{"compound": "Mg3Y2Si3N8", "space_group": "Pm", "system": "Al substituting for Si (site 2 of 2), 1 in 6", "method": "LDA", "cell spin magnetic moment [μ_B]": 0.996, "maximum local spin moment [μ_B]": 0.346}
{"compound": "rhombohedral In3GaAl3N7", "space_group": "R3m, no. 160", "method": "B3LYP", "calculated largest eigenvalue gap in the neighborhood of the Fermi level [eV]": 2.032, "calculated ε(lowest unoccupied) − ε(highest occupied) [eV]": 2.032}
{"compound": "tetragonal FeIr7", "space_group": "I4/mmm, no. 139", "system": "point defect Pt_Fe, 1 in every 4 substituted", "method": "HSE06", "remark": "doubtful", "cell spin magnetic moment [μ_B]": 5.183}
{"compound": "rhombohedral Na2PbMnCl6", "space_group": "R3, no. 146", "method": "r2SCAN+rVV10", "maximum local spin moment [μ_B]": 4.568}
{"compound": "monoclinic MgBe2Se3", "space_group": "Cc, no. 9", "method": "MACE-MPA-0 (machine-learned potential)", "Hill-averaged shear modulus G_H [GPa]": 31.43, "E_Hill [GPa]": 80.79, "VRH Poisson's ratio": 0.285}
{"compound": "monoclinic Zn2Ga2Al3", "space_group": "C2/m, no. 12", "method": "MACE-MPA-0 (machine-learned potential)", "ΔH_f [eV per atom]": 0.02}
{"compound": "trigonal Cd2Hg3ZnS6", "space_group": "P3m1, no. 156", "system": "point defect As_S (site 5 of 6), 1 in every 24 substituted", "method": "SevenNet-0 (machine-learned potential)", "ΔE_sub [eV]": 1.37}
{"compound": "In2Au2Sn", "space_group": "P-3m1", "system": "(10-10) surface, 11.9 Å film", "method": "r2SCAN", "density of states within about 0.2 eV of the Fermi energy [states/eV per atom]": 0.456}